First-principles data

r2SCAN+SOC gives hexagonal YRbTe2 in P63/mmc an undoped a-axis Seebeck coefficient at 600 K of 171 uV/K.
HSE06+SOC predicts that trigonal Bi2SrBa3O9 in P-3m1 has an undoped Seebeck coefficient at 900 K of -671 uV/K.
r2SCAN+SOC predicts that orthorhombic Li3P7 in P212121 has an undoped a-axis Seebeck coefficient at 900 K of 453 uV/K and an intrinsic Seebeck coefficient along the b axis at 900 K of -169 uV/K.
HSE06+SOC predicts that Ba6Hf5S16 in I4/mmm has an undoped a-axis Seebeck coefficient at 600 K of -774 uV/K.
HSE06+SOC predicts that rhombohedral Ga7Cs in R-3m has an undoped Seebeck coefficient at 300 K of -35 uV/K.
r2SCAN+SOC gives hexagonal SnZnY in P63/mmc (remark: The undoped crystal's own electrons and holes change the coefficient by 10 μV/K or more up to 10²¹ per cm³ at 300 K, up to 10²¹ at 600 K and up to 10²¹ at 900 K, and the second set's often at heavier doping and lower temperature too. Those values, of which some even have their sign reversed, hang on the overlap, and on giving electrons and holes the same relaxation time. r2SCAN can close a real gap. HSE06 gives these bands no gap) an undoped a-axis Seebeck coefficient at 300 K of -9 uV/K.
r2SCAN+SOC gives SrPt4P6 in C2/c (remark: The undoped crystal's own electrons and holes change the coefficient by 10 μV/K or more up to 10¹⁸ per cm³ at 600 K and up to 10¹⁹ at 900 K, and the second set's often at heavier doping and lower temperature too. Those values, of which some even have their sign reversed, hang on the gap, and on giving electrons and holes the same relaxation time. r2SCAN usually makes a gap too narrow. HSE06 gives these bands a gap of 0.84 eV) a thermoelectric power of the undoped crystal along its second-best conducting axis at 600 K of -1 uV/K and a thermoelectric power of the undoped crystal along its second-best conducting axis at 900 K of -1 uV/K.
r2SCAN+SOC predicts that In4Te3 in Pnnm (remark: The undoped crystal's own electrons and holes change the coefficient by 10 μV/K or more up to 10¹⁸ per cm³ at 600 K and up to 10¹⁹ at 900 K, and the second set's often at heavier doping and lower temperature too. Those values, of which some even have their sign reversed, hang on the gap, and on giving electrons and holes the same relaxation time. r2SCAN usually makes a gap too narrow. HSE06 gives these bands a gap of 0.44 eV) has an intrinsic Seebeck coefficient along the b axis at 900 K of -13 uV/K.
r2SCAN+SOC gives Cu2HfTe3 in C2/m (remark: The undoped crystal's own electrons and holes change the coefficient by 10 μV/K or more up to 10¹⁹ per cm³ at 300 K, up to 10¹⁹ at 600 K and up to 10²⁰ at 900 K, and the second set's often at heavier doping and lower temperature too. Those values, of which some even have their sign reversed, hang on the gap, and on giving electrons and holes the same relaxation time. r2SCAN usually makes a gap too narrow. HSE06 gives these bands a gap of 0.41 eV) an undoped Seebeck coefficient at 900 K of -7 uV/K.
r2SCAN+SOC gives orthorhombic TcP3 in Pnma (remark: The undoped crystal's own electrons and holes change the coefficient by 10 μV/K or more up to 10¹⁹ per cm³ at 600 K and up to 10²⁰ at 900 K, and the second set's often at heavier doping and lower temperature too. Those values, of which some even have their sign reversed, hang on the gap, and on giving electrons and holes the same relaxation time. r2SCAN usually makes a gap too narrow. HSE06 gives these bands a gap of 0.90 eV) an undoped a-axis Seebeck coefficient at 600 K of 45 uV/K.
HSE06+SOC predicts that triclinic AsTeSe2 in P1 has an undoped Seebeck coefficient along the best-conducting direction at 600 K of -816 uV/K, a thermoelectric power of the undoped crystal along its second-best conducting axis at 600 K of 596 uV/K and an intrinsic thermopower along the third most conductive direction at 600 K of 485 uV/K.
r2SCAN+SOC predicts that monoclinic TiCu2S3 in C2/m (remark: The undoped crystal's own electrons and holes change the coefficient by 10 μV/K or more up to 10¹⁹ per cm³ at 600 K and up to 10²⁰ at 900 K, and the second set's often at heavier doping and lower temperature too. Those values hang on the gap, and on giving electrons and holes the same relaxation time. r2SCAN usually makes a gap too narrow) has an undoped Seebeck coefficient at 600 K of 30 uV/K and an undoped Seebeck coefficient at 900 K of 20 uV/K.
r2SCAN+SOC gives Bi8Te9 in R-3m (remark: The undoped crystal's own electrons and holes change the coefficient by 10 μV/K or more up to 10²⁰ per cm³ at 300 K, up to 10²⁰ at 600 K and up to 10²⁰ at 900 K, and the second set's often at heavier doping and lower temperature too. Those values, of which some even have their sign reversed, hang on the overlap, and on giving electrons and holes the same relaxation time. r2SCAN can close a real gap. HSE06 gives these bands no gap) an undoped c-axis Seebeck coefficient at 300 K of -20 uV/K and an undoped c-axis Seebeck coefficient at 600 K of -71 uV/K.
r2SCAN+SOC gives trigonal Ga2Mg2S5 in P-3m1 an undoped a-axis Seebeck coefficient at 900 K of -765 uV/K and an undoped c-axis Seebeck coefficient at 900 K of -1034 uV/K.
HSE06+SOC gives orthorhombic NiTa2S5 in Cmcm an undoped a-axis Seebeck coefficient at 600 K of 1 uV/K.
r2SCAN+SOC gives SrAl2Sb2 in R-3m (remark: The undoped crystal's own electrons and holes change the coefficient by 10 μV/K or more up to 10¹⁸ per cm³ at 300 K, up to 10¹⁹ at 600 K and up to 10¹⁹ at 900 K, and the second set's often at heavier doping and lower temperature too. Those values, of which some even have their sign reversed, hang on the gap, and on giving electrons and holes the same relaxation time. r2SCAN usually makes a gap too narrow. HSE06 gives these bands a gap of 0.29 eV) an undoped Seebeck coefficient at 300 K of -11 uV/K.